[r²SCAN] hexagonal Mn₃Ge (P6₃/mmc): rms displacement along one axis at 298 K (Mn) = 0.082 Å, rms displacement along one axis at 298 K (Ge) = 0.075 Å
[r2SCAN+rVV10 and r2SCAN] Ag₂ZnSiTe₄ (I4̄): elastic constant (C11) = 66.9 GPa, elastic constant (C12) = 41.9 GPa, elastic constant (C13) = 43.9 GPa, elastic constant (C33) = 60.2 GPa, elastic constant (C44) = 22.7 GPa, elastic constant (C66) = 23.5 GPa
[PBEsol+SOC] YPt₄Au (F4̄3m): superconducting gap = 0.30 meV, gap spread = 31 %, London penetration depth = 59 nm, coherence length = 190 nm, Sommerfeld coefficient with phonon enhancement = 15 mJ/(K² mol of formula units), states of both spins at Fermi level = 0.61 per eV per atom
[r2SCAN+rVV10] o'-P2O5 (Pnma), at 300 K: frequency below which heat is carried in 100 nm grains (50%) = 126 cm-1, frequency below which heat is carried in 100 nm grains (90%) = 405 cm-1
[r²SCAN] Nb2Te3 (C2/m), Nb 3d core level, reference: niobium, in space group 229: binding energy from the Fermi level = 203.33 eV, binding energy shift = 1.03 eV, initial state part of the shift = 1.19 eV, screening part of the shift = -0.16 eV
[r2SCAN+rVV10 and HSE06] MgMnGa4Se8 (P-4): largest longitudinal e = 0.14 C/m², largest longitudinal d = 2.3 pC/N, largest shear d = 6.3 pC/N, size of hydrostatic d = 0.0 pC/N, largest longitudinal g = 29.4 mV m/N, largest thickness coupling k2 = 0.3 %
[r2SCAN+rVV10] SrBi₂Se₄ (R3̄m): vibrational free energy (50 K) = 19 meV/atom, vibrational free energy (100 K) = 12 meV/atom, vibrational free energy (200 K) = -17 meV/atom, vibrational free energy (298 K) = -57 meV/atom, vibrational free energy (600 K) = -225 meV/atom, vibrational free energy (1000 K) = -507 meV/atom
[HSE06+SOC] LiSr₃NbO₆ (R3̄c), hole carriers: Seebeck coefficient at 900 K (doping 1e+18 per cm³) = 841 μV/K, Seebeck coefficient at 900 K (doping 1e+19 per cm³) = 643 μV/K, Seebeck coefficient at 900 K (doping 1e+20 per cm³) = 444 μV/K, Seebeck coefficient at 900 K (doping 1e+21 per cm³) = 248 μV/K
[r²SCAN] RbTlO₂ (R3̄m): electronic permittivity = 4.69, ionic permittivity = 8.74, refractive index = 2.17, birefringence = 0.333, reflectance below the gap = 0.136, electronic polarisability = 8.86 Å³ per formula unit
[r²SCAN] Sr2Cu2TeO6Br2 (P21/c), at 300 K: median free path (heat carriers) = 7.4 nm, median speed (heat carriers) = 2.0 km/s, median lifetime (heat carriers) = 3.9 ps
[r2SCAN+SOC] SrBi6V4O20 (P-1), holes: highest power factor over relaxation time (300 K) = 8.4 ×10¹⁰ W/(m K² s), highest power factor over relaxation time (600 K) = 8.0 ×10¹⁰ W/(m K² s), highest power factor over relaxation time (900 K) = 7.8 ×10¹⁰ W/(m K² s)
[HSE06+SOC] BaAgInSe₃ (P2₁/m), electrons in the conduction band: Seebeck coefficient at 300 K (doping 1e+18 per cm³) = -276 μV/K, Seebeck coefficient at 300 K (doping 1e+19 per cm³) = -111 μV/K, Seebeck coefficient at 300 K (doping 1e+20 per cm³) = -42 μV/K
[HSE06+SOC] ScSb₃Te₆ (R3̄m), electrons in the conduction band: Seebeck coefficient at 900 K (doping 1e+18 per cm³) = -351 μV/K, Seebeck coefficient at 900 K (doping 1e+19 per cm³) = -454 μV/K, Seebeck coefficient at 900 K (doping 1e+20 per cm³) = -270 μV/K, Seebeck coefficient at 900 K (doping 1e+21 per cm³) = -109 μV/K
[r2SCAN+rVV10] Zn₂TeSe (P4̄m2), T/K = 600: cubic forces at classical thermal displacements percent of harmonic = 30, four phonon percent of heat carrying phonons scattering = 28, tunnelling percent of conductivity = 2
[r2SCAN+rVV10] Sr₂CaMgSe₄ (P2/m), T/K = 600: median free path (heat carriers) = 10 nm, median speed (heat carriers) = 2.3 km/s, median lifetime (heat carriers) = 4.4 ps
[r2SCAN+SOC] Mg₂SnGeP₄ (I4̄), hole carriers: highest power factor over relaxation time (with a coefficient of at least 100 microvolt per K, 300 K) = 16 ×10¹⁰ W/(m K² s)
[r²SCAN] ErCoC2 (Amm2): electron phonon coupling lambda = 0.28, three lowest branches share of lambda = 20 %, superconducting temperature without 4f moments = 0.00 K, superconducting temperature anisotropic without 4f moments = 0.00 K, Sommerfeld coefficient with phonon enhancement = 4.4 mJ/(K² mol of formula units), states of both spins at Fermi level = 0.36 per eV per atom
[HSE06+SOC] As₂Se₂S (R3̄m): undoped Seebeck coefficient (a, 600 K) = -299 μV/K, undoped Seebeck coefficient (a, 900 K) = -183 μV/K, undoped Seebeck coefficient (c, 600 K) = 330 μV/K, undoped Seebeck coefficient (c, 900 K) = 248 μV/K
[r2SCAN+U+SOC] Na2NiO2 (Cmc21), holes: Seebeck coefficient at 300 K (doping 1e+18 per cm³) = 814 μV/K, Seebeck coefficient at 300 K (doping 1e+19 per cm³) = 616 μV/K, Seebeck coefficient at 300 K (doping 1e+20 per cm³) = 418 μV/K, Seebeck coefficient at 300 K (doping 1e+21 per cm³) = 222 μV/K
[HSE06+SOC] BaLu₂O₄ (Fd3̄m), electrons in the conduction band: Seebeck coefficient at 300 K (doping 1e+18 per cm³) = -378 μV/K, Seebeck coefficient at 300 K (doping 1e+19 per cm³) = -190 μV/K, Seebeck coefficient at 300 K (doping 1e+20 per cm³) = -57 μV/K
[r²SCAN] ferroelectric NaNO₂: non-polar reference's energy above the crystal = 1253 meV/atom
[r²SCAN] BaZn₃ (Pmmn): plasma energy = 4.4 eV, root mean square Fermi speed = 0.54 ×10⁶ m/s, states of both spins at Fermi level = 0.60 per eV per atom, electron phonon coupling lambda = 0.74, transport electron phonon coupling = 0.72, phonon energy below which half of the transport coupling lies = 8.4 meV
[r²SCAN] Gd₃WO₆Cl₃ (P6₃/m), T/K = 600: frequency below which heat is carried in 100 nm grains (50%) = 51 cm-1, frequency below which heat is carried in 100 nm grains (90%) = 455 cm-1
[r2SCAN+SOC] Cu₂InAlSe₄ (I4̄), electrons in the conduction band (remark: The undoped crystal's own electrons and holes change the coefficient by 10 μV/K or more up to 10¹⁸ per cm³ at 900 K, and the second set's often at heavier doping and lower temperature too. Those values hang on the gap, and on giving electrons and holes the same relaxation time. r2SCAN usually makes a gap too narrow. HSE06 gives these bands a gap of 1.42 eV): Seebeck coefficient at 900 K (doping 1e+18 per cm³) = -303 μV/K, Seebeck coefficient at 900 K (doping 1e+19 per cm³) = -186 μV/K, Seebeck coefficient at 900 K (doping 1e+20 per cm³) = -76 μV/K